First-principles data

At the DFT-LDA level, Sc2MnAgC (P4/mmm) (remark: not the ground state) shows a net magnetic moment μ of 0.00 μ_B/atom. At the vdW-DF2 level, tetragonal CoMgGe (P4/nmm) (on the lattice of CoGaGe) shows a net magnetic moment μ of 0.09 μ_B/atom.